DFT-HSE06 run on fluorite-type platinum dialuminide (Fm-3m, cubic), (311) face, film 14.2 angstroms in thickness finished: vacuum work function = 4.35 eV
HISS run on trigonal SrSn2Te3 (P-3m1, trigonal), (11-20) face, film 6.8 angstroms in thickness finished: computed smallest valence-to-conduction band gap at the same k-point = 0.757 eV
PET-OMat-S (machine-learned potential) run on cubic TaMnRuGa (F-43m, cubic) finished: GH = 89.37 GPa, Young's modulus (Voigt–Reuss–Hill average) = 235.7 GPa, C11 = 302.6 GPa, C12 = 173.8 GPa, C44 = 111.3 GPa, Poisson's ratio νH in the Hill approximation = 0.319
DFT-PBEsol run on HfV8W3 (P3m1), neutral W vacancy (next to 3 Hf, 12 V and 1 W), 36-atom cell, from the pure elements finished: formation enthalpy = 5.88 eV
r2SCAN+D3(BJ) run on orthorhombic Hf2TiGeO8 (Pmmm, orthorhombic), neutral V_O (next to 1 Hf and 2 Ti), calculated in a cell of 36 atoms (remark: doubtful: the moment doesn't fit the electron count, so bands are partly filled on this k-mesh) finished: computed maximum bandgap in the neighbourhood of the Fermi energy = 2.561 eV, computed E_LUMO − E_HOMO = 0.000 eV
DFT-HSE06 run on tetragonal TiPtAl5 (P4/mmm, tetragonal), Si_Al (12-fold site), 1/20 substitution finished: average DOS within approximately ±0.4 eV of the Fermi level = 0.370 states/eV per atom
DFT-r2SCAN run on triclinic Y4Hf2ZrO12 (P1, triclinic) (remark: doubtful) finished: effective mass of electrons = 1.92 m₀
DFT-r2SCAN run on SrGeP2O8 (C2/m), Ga substituting for Ge, 1 in 4 finished: a-axis lattice constant = 7.898 Å, cell parameter along the b axis = 5.113 Å, c = 7.351 Å, mean dopant-site bond length (CN = 6) = 1.948 Å, change in average atomic volume = 1.105 %
DFT (LDA) run on hexagonal copper diselenide (CuSe2) (P63/mmc, hexagonal), (11-20) face, film 9.5 angstroms in thickness (remark: doubtful: it includes the strain energy of another functional's geometry) finished: specific surface energy = 0.51 J/m^2
PET-OMat-S (machine-learned potential) run on tetragonal Y2InSn2 (P4/mbm, tetragonal), (100) face, film 11.6 angstroms in thickness finished: specific surface energy = 0.70 J/m^2
PET-OMAD-S (machine-learned potential) run on trigonal Hf6In2N (P-3m1, trigonal) finished: GH = 53.03 GPa, Young's modulus (Voigt–Reuss–Hill average) = 138.3 GPa, C11 = 186.3 GPa, C12 = 82.54 GPa, C13 = 78.98 GPa, C33 = 204.0 GPa
OFR2 run on tetragonal Ba2NiO4 (I4/mmm, tetragonal), (001) face, film 19.3 angstroms in thickness finished: average DOS within approximately ±0.2 eV of the Fermi level = 1.021 states/eV per atom
DFT-r2SCAN run on monoclinic ordered Ge0.875Si0.125 (Pm, monoclinic), neutral Ge_i, Ge-rich limit, 64-atom supercell finished: formation enthalpy = 3.72 eV
DFT-r2SCAN run on monoclinic ordered Hg0.4Zn0.6Se (Cm, monoclinic), neutral Zn_Hg, vs. pure elements, 30 atoms/cell finished: formation enthalpy = -1.13 eV
r2SCAN+SOC run on orthorhombic Ti13Nb3 (Amm2, orthorhombic), Mo_Ti (site 1 of 7), 1/26 substitution finished: average DOS within approximately ±0.4 eV of the Fermi level = 1.377 states/eV per atom
DFT-PBEsol run on tetragonal TaCuGa2 (P4/mmm, tetragonal), Cd_Ga, 1/16 substitution finished: average DOS within approximately ±0.4 eV of the Fermi level = 0.239 states/eV per atom